{"formula": "amorphous InGaZnO4 (cooled at 270 K/ps)", "case": "Zn atom (bonded to 4 O; 3.77 Å from the defect) at an O vacancy (charge 0; the missing O was bonded to 2 In and 1 Ga; nearest metals Ga at 1.1 Å, In at 2.0 Å, In at 3.0 Å, Zn at 3.2 Å and In at 3.6 Å)", "xc": "r²SCAN", "remark": "not checked against measurements; a learned potential made the glass; includes a lasting rearrangement of the glass; with the core hole its sign may differ", "Zn 1s binding energy shift in the initial-state approximation, relative to the Zn mean in the pristine film [eV]": -0.21, "initial-state Zn 1s core-level binding energy shift relative to the same atom in the defect-free structure [eV]": -0.02}